DFT (r2SCAN) gives Hf4CP [R3m] an E_f of -0.79 eV per atom. hybrid DFT (HSE06) predicts that BiTh₂N₂ [#139] has a calculated energy band gap of 0.00 eV. Our DFT code (PBEsol) gives Si: the Si(001) surface with 1 As, 2 Cl and 2 H added, structure b7cac4 a total energy change from the initial state of -4.35 eV. r2SCAN+rVV10 gives IrB₂ (1 0 1) [#139] a work function of 5.10 eV. Our DFT code (PBEsol) predicts that HfO2: monoclinic HfO2 with 3 C and 1 Ti added, and 1 Hf and 1 O removed, in charge state +2, structure 34c0c7 has a total energy change from the initial state of 0.35 eV. VASP (PBEsol with hybrid band edges) gives CuI with Li impurities at 10^15 cm⁻³, grown at 200 °C under conditions corresponding to 0.8 on a scale from anion-poor (0) to anion-rich (1) a log₁₀ of the hole density in cm⁻³ of 18.71, an acceptor depth of 0.150 eV, a log10 of the number of compensating elementary charges per cm³ of 16.36 and a dopant supersaturation of -0.579 eV. RPBE predicts that Cu/Ir(111), 250 °C, 2 Pa has an energy change of the most favourable swap with the second atomic layer of 0.76 eV and an O + H reaction barrier of 1.21 eV. DFT (r2SCAN) gives HfPd₂Pt [#123] an E_f of -0.98 eV per atom. DFT (r2SCAN) predicts that SrPtAl [#62] has a mass per unit volume of 7.54 g/cm³, a cohesion energy of 4.58 eV per atom and an electronic density of states at the Fermi level N(E_F) of 0.48 per eV per atom. DFT (r2SCAN) gives Bi₂ZnO₆ [#162] a calculated energy band gap of 0.09 eV. Experimentally, Bi2ZnO6 (P42/mnm) has an optical gap of 1.7 eV (diffuse reflectance). r2SCAN+rVV10 predicts that KIn₃Cl₄ (1 1 0) [#11] has an E_surf of 0.23 J/m². DFT (r2SCAN) predicts that Gd₂Cu₃ [#64] has a net magnetic moment μ of 3.13 μ_B/atom. DFT (r2SCAN) gives Ca₂(CN₂)Cl₂ [#12] a depth of the in-gap state of the self-trapped hole of 1.49 eV and a self-trapped hole (STH) binding energy of 0.59 eV. evGW0 from PBE gives Mg₂OsH₆ [#225] an E_g^dir (evGW₀) of 5.05 eV. DFT (r2SCAN) predicts that Gd₂ZrC₂Cl [#164] has a mass per unit volume of 7.37 g/cm³, a signed distance to the hull of all other phases (positive above) of 40 meV atom⁻¹, a cohesion energy of 6.19 eV per atom and an electronic density of states at the Fermi level N(E_F) of 0.20 per eV per atom. DFT (r2SCAN) gives ThRhSi₃ (1 0 0) [#107] an E_surf of 1.35 J/m².